Simulation summary

N on O's site with added H near the interface of amorphous Al2O3 on amorphous InGaZnO4, 2.5 Å into the amorphous InGaZnO4 from interface 1
functional: HSE
remark: one site in one model; includes a wider rearrangement of the stack; its depth differs with its charge; the passivant doesn't stay bonded at the defect; not checked against measurements
E_b(H) at constant q = +3 (vs. free H atom, E_b > 0 means bound): 3.36 eV
dissociation energy for release of a free H atom, E_F = E_VBM of a-InGaZnO4: 5.52 eV
binding energy with respect to atomic H (positive = exothermic binding) at E_F = E_V + E_g/2 of amorphous InGaZnO4: 4.20 eV

O vacancy with added H near the amorphous Al2O3/amorphous InGa3Zn2O8 interface, z = 1.2 Å into amorphous Al2O3, with z = 0 at interface 1
functional: HSE
remark: one site in one model; a nearby site is lower; a lower state of another sort isn't counted; includes a wider rearrangement of the stack; a lower structure may be missing; not checked against measurements
detachment energy of hydrogen as a free atom when the Fermi level lies at the conduction band edge of amorphous InGa3Zn2O8: 2.73 eV

a Si vacancy with added H near the interface of SiO2 on Si(001) (model 3), 3.4 Å into the Si from interface 1
functional: r²SCAN
remark: one site in one model; a nearby site is lower; a lower state of another sort isn't counted; includes a wider rearrangement of the stack; not checked against measurements
E_b(H) at constant q = 0 (vs. free H atom, E_b > 0 means bound): 2.77 eV
binding energy referenced to a single H atom in vacuum (p-type limit with E_F at the Si VBM, positive for exothermic binding): 2.83 eV
binding energy referenced to a single H atom in vacuum (Fermi level midway between the Si VBM and CBM, positive for exothermic binding): 2.91 eV

O vacancy with added H near the amorphous SiO2/amorphous InGaZnO4 interface, z = 6.3 Å into amorphous InGaZnO4, with z = 0 at interface 2
functional: HSE
remark: one site in one model; an unsure charge correction; a lower structure may be missing; the passivant doesn't stay bonded at the defect; not checked against measurements
dissociation energy for release of a free H atom, E_F = E_VBM of a-InGaZnO4: 5.45 eV
binding energy with respect to atomic H (positive = exothermic binding) at E_F = E_V + E_g/2 of amorphous InGaZnO4: 4.14 eV
detachment energy of hydrogen as a free atom when the Fermi level lies at the conduction band edge of amorphous InGaZnO4: 2.82 eV

near-interfacial C DB (three back bonds to Si) with added H in a stack of SiO2 on {0001}-oriented 4H-SiC, distance from interface 2 0.9 Å, within 4H-SiC, (000-1) C-face in contact with SiO2
functional: HSE
remark: one site in one model; a lower structure may be missing; this method missed its lab check
E_b(H) at constant q = 0 (vs. free H atom, E_b > 0 means bound): 4.43 eV
binding energy with respect to free atomic hydrogen (positive when bound) for E_F at the valence band edge of 4H-SiC: 4.43 eV
H binding energy E_b (free-atom reference, positive if bound, E_F at 4H-SiC midgap): 4.43 eV
E_b vs. free H atom (E_F = E_c of 4H-SiC, > 0 if bound): 3.16 eV

Mg_In with added H near the a-HfO2/a-In3GaZn2O8 interface, z = 3.2 Å into amorphous In3GaZn2O8, with z = 0 at interface 1
functional: HSE
remark: one site in one model; not checked against measurements
E_b(H) at constant q = 0 (vs. free H atom, E_b > 0 means bound): 4.57 eV
dissociation energy for release of a free H atom, E_F = E_VBM of a-In3GaZn2O8: 4.72 eV
binding energy with respect to atomic H (positive = exothermic binding) at E_F = E_V + E_g/2 of amorphous In3GaZn2O8: 4.15 eV
detachment energy of hydrogen as a free atom when the Fermi level lies at the conduction band edge of amorphous In3GaZn2O8: 3.02 eV